DFT results

crystal & functional & remark & result \\
\hline
ML GeS supported on TiN(100) & r²SCAN+rVV10 with HSE06 band edges & this method failed a lab check: a barrier's change between two contacts, against spectra & electron injection barrier 0.323 eV; hole injection barrier 2.076 eV \\
Pnma ZrGe(010) on top of R-3 MgPdF6(01-12) & r²SCAN+rVV10 with HSE06 band edges & this method failed a lab check: a barrier's change between two metals on one substrate & electron injection barrier 1.16 eV; hole injection barrier 3.08 eV \\
a-Si0.9Dy0.1O1.95 in contact with ML WS2 & r²SCAN with hybrid band edges & a learned potential made the glass; this method failed its lab check; 4f levels left out & conduction band offset (insulator minus the semiconductor) 2.61 eV; valence band offset (barrier for holes from the semiconductor into the insulator) 4.168 eV \\
Si(100) contacted by Zr5Si3, with S segregation & r²SCAN with HSE06 band edges & this method failed its lab check & electron injection barrier 0.30 eV; hole injection barrier 0.82 eV \\
ML phosphorene supported on Mo(110) & r²SCAN+rVV10 with HSE06 band edges & the sheet didn't stay whole; this method failed a lab check: a barrier's change between two contacts, against spectra & electron injection barrier 0.628 eV; hole injection barrier 0.889 eV \\
6H-SiC(0001) contacted by VPt & r²SCAN with HSE06 band edges & this method failed its lab check & electron injection barrier 1.53 eV; hole injection barrier 1.38 eV \\
CdZnTe2(110) contacted by Re3B & r²SCAN with HSE06 band edges & this method failed its lab check & electron injection barrier 0.29 eV; hole injection barrier 1.18 eV \\
GaAs(110) contacted by ScPd3 & r²SCAN with HSE06 band edges & this method failed its lab check & electron injection barrier 0.82 eV; hole injection barrier 0.41 eV \\